Task: estimate the PBEsol result for ZnSiO$_3$ (Ibam, #72) ((100) in-plane biaxial strain of +2%).
Answer: CBM effective mass 0.45 m_e